Simulation summary

Co2La4Si3Ge (Cm, monoclinic); PET-OMat-S (machine-learned potential); polycrystalline transverse sound velocity: 2.252 km/s; θD from the mean sound velocity: 265.8 K
InAl3Ga4Mn4 (Imm2, orthorhombic); DFT-r2SCAN (remark: doubtful); polycrystalline transverse sound velocity: 3.177 km/s; θD from the mean sound velocity: 407.1 K
Cs3Bi3S3TeSe2 (Cm); MACE-MPA-0 (machine-learned potential); polycrystalline transverse sound velocity: 1.674 km/s; θD from the mean sound velocity: 170.6 K
Cr12Pd3Rh (Fm-3); PET-OMat-S (machine-learned potential); polycrystalline transverse sound velocity: 2.684 km/s; θD from the mean sound velocity: 382.9 K
Co9B2CSn3 (P-3m1, trigonal); PET-OMat-S (machine-learned potential); polycrystalline transverse sound velocity: 2.881 km/s; θD from the mean sound velocity: 426.4 K
Al3Co4Ta (I4/mmm, tetragonal); DFT-PBEsol; polycrystalline transverse sound velocity: 3.547 km/s; θD from the mean sound velocity: 512.8 K
AlPt2Ni2Si7 (Fmm2, orthorhombic); MACE-MPA-0 (machine-learned potential); polycrystalline transverse sound velocity: 2.306 km/s; θD from the mean sound velocity: 314.4 K
WTa7 (P-4m2, tetragonal); PET-OMAD-S (machine-learned potential); polycrystalline transverse sound velocity: 1.968 km/s; θD from the mean sound velocity: 252.7 K